DFT results

We ran r²SCAN+rVV10 on the reaction Hf(NMe2)4 → C8H23HfN4* + H* (by C-H scission; Hf(NMe2)4 = tetrakis(dimethylamido)hafnium) at a full inhibitor layer of HCOOH (bound by HCOOH → CHO2* + ½ H2; 7.6 per nm²), less one molecule per cell, on clean ruthenium (0001) surface (in-plane cell area 1.57 nm²) (remark: the inhibitors move aside, over an unknown barrier) and found that its Bader atomic charge of the C atom taking part in the reaction, at the transition state is 0.60 e and its Bader atomic charge of the H atom taking part in the reaction, at the transition state is -0.13 e.